With MS2, we obtain for IrNi2Au [Pmmm] a density of states within about 0.2 eV of the Fermi level of 1.010 states/eV per atom, a mean Fermi velocity of 3.083 10⁵ m/s, a spin polarisation near the Fermi level of -8.46 % and a largest spin moment on one atom of 0.682 μB. Calculations on GeNb3Ni3Si2Sn [Pm, monoclinic] with rev-vdW-DF2 yield a density of states within about 0.2 eV of the Fermi level of 0.617 states/eV per atom. With revPBE, we obtain for BrNTa [Cmmm, orthorhombic] (pressure: 6 GPa) a density of states within about 0.2 eV of the Fermi level of 0.420 states/eV per atom. With DFT (LDA), we obtain for tetragonal iron monosulfide a density of states within about 0.2 eV of the Fermi level of 0.530 states/eV per atom and a mean Fermi velocity of 3.129 10⁵ m/s. With DFT (PBE), we obtain for titanium(III) nitride (+3.6% (001) biaxial strain, out-of-plane dimension fixed) a density of states within about 0.2 eV of the Fermi level of 0.475 states/eV per atom, a mean Fermi velocity of 6.421 10⁵ m/s, an energy relative to the unstrained cell of 46.68 meV/atom and a mean in-plane stress, positive in tension of 19.78 GPa. Calculations on TiW [Pm-3m, cubic] (under uniaxial strain of -2.4% in the [111] direction) with DFT (PBEsol) yield a density of states within about 0.2 eV of the Fermi level of 1.601 states/eV per atom, a mean Fermi velocity of 4.596 10⁵ m/s, an energy relative to the unstrained cell of 4.152 meV/atom and a uniaxial stress, positive in tension of -3.222 GPa. With DFT (PBEsol), we obtain for C3Ge2Si5 [I-4m2, tetragonal] (+1.6% biaxial strain parallel to (001)) a density of states within about 0.2 eV of the Fermi level of 0.196 states/eV per atom and a mean in-plane stress, positive in tension of 2.376 GPa. With DFT (PBE), we obtain for ordered Mo0.25W0.75 [Fm-3m, cubic] a density of states within about 0.2 eV of the Fermi level of 0.523 states/eV per atom. Calculations on cubic PbVO3 [Pm-3m] with DFT (PBE) yield a density of states within about 0.2 eV of the Fermi level of 0.394 states/eV per atom, a spin polarisation near the Fermi level of 34.56 % and a largest spin moment on one atom of 0.630 μB. Calculations on delta-tungsten mononitride (-1% biaxial strain parallel to (11-20)) with SCAN yield a density of states within about 0.2 eV of the Fermi level of 0.465 states/eV per atom, a mean Fermi velocity of 7.612 10⁵ m/s, an energy relative to the unstrained cell of 5.408 meV/atom and a mean in-plane stress, positive in tension of -8.464 GPa. With DFT (LDA), we obtain for Ga2CCl2 [P-3m1] a density of states within about 0.2 eV of the Fermi level of 0.118 states/eV per atom. With DFT (LDA), we obtain for Al6CuMoRu [I4mm, tetragonal] a density of states within about 0.2 eV of the Fermi level of 0.398 states/eV per atom. With DFT (PBEsol), we obtain for Ni3Pt [P2/m, monoclinic] (pressure: 8 GPa) a density of states within about 0.2 eV of the Fermi level of 1.437 states/eV per atom, a mean Fermi velocity of 2.698 10⁵ m/s, a spin polarisation near the Fermi level of -50.32 % and a largest spin moment on one atom of 0.685 μB. With LAK, we obtain for C2MoSi [P-4m2, tetragonal] a density of states within about 0.2 eV of the Fermi level of 0.725 states/eV per atom and a mean Fermi velocity of 3.569 10⁵ m/s. With RPBE+SOC, we obtain for heazlewoodite (trinickel disulphide) a density of states within about 0.2 eV of the Fermi level of 0.389 states/eV per atom. Calculations on HfGe2 [Cmcm] (+0.5% biaxial strain in the (001) plane) with DFT (r2SCAN) yield a density of states within about 0.2 eV of the Fermi level of 0.267 states/eV per atom, an energy relative to the unstrained cell of 0.624 meV/atom and a mean in-plane stress, positive in tension of 1.172 GPa. With DFT (PBEsol), we obtain for D022 NbPd3 [I4/mmm] a density of states within about 0.2 eV of the Fermi level of 0.466 states/eV per atom and a mean Fermi velocity of 4.581 10⁵ m/s. With DFT (PBEsol), we obtain for GeMoSi3W [Amm2, orthorhombic] a density of states within about 0.2 eV of the Fermi level of 0.106 states/eV per atom. With DFT (LDA), we obtain for ordered Hf0.75Ti0.25N [Pm-3m, cubic] a density of states within about 0.2 eV of the Fermi level of 0.369 states/eV per atom. Calculations on PtCuAl4 [Cmmm] (at 3 GPa) with DFT (r2SCAN) yield a density of states within about 0.2 eV of the Fermi level of 0.308 states/eV per atom. Calculations on ordered W0.5Mo0.5N [P63/mmc, hexagonal] (+3% biaxial strain parallel to (0001)) with DFT (PBEsol) yield a density of states within about 0.2 eV of the Fermi level of 0.383 states/eV per atom, an energy relative to the unstrained cell of 39.77 meV/atom and a mean in-plane stress, positive in tension of 20.48 GPa. With DFT (LDA), we obtain for CNNbV [P3m1, trigonal] (+3% biaxial strain parallel to (0001)) a density of states within about 0.2 eV of the Fermi level of 0.595 states/eV per atom, a mean Fermi velocity of 3.525 10⁵ m/s, an energy relative to the unstrained cell of 34.97 meV/atom and a mean in-plane stress, positive in tension of 18.64 GPa. Calculations on AsNbPTa [Imm2, orthorhombic] (pressure: 7.5 GPa) with LAK yield a density of states within about 0.2 eV of the Fermi level of 0.141 states/eV per atom. With DFT (PBE), we obtain for Ba2FeTaO6 [P4/mmm] a density of states within about 0.2 eV of the Fermi level of 0.238 states/eV per atom, a spin polarisation near the Fermi level of -55.85 % and a largest spin moment on one atom of 3.558 μB.